First-principles data

Q: What does PBEsol give for Pt_2 cluster on β-Si3N4(10-10) with 4.5 NH2 and 4.5 NH groups per nm² (lowest-lying isomer found, unreacted with the support) (remark: the same calculation in r2SCAN+rVV10 missed its lab check; may include a change of the surface itself; a lower flat form between the capping groups may have been missed)?
A: The energy per atom relative to the bulk metal is 2.83 eV.

Task: estimate the RPBE result for a 4-atom Co cluster on TiN(111) terminated by a complete NH layer at the positions of the next N layer (lowest-lying isomer found, unreacted with the support) (remark: the same calculation in r2SCAN+rVV10 missed its lab check; rests on an intact structure that is metastable against reacting with the surface; an idealized termination).
Answer: energy per atom relative to the bulk metal 1.52 eV and binding energy per atom against free atoms (positive if bound) 2.83 eV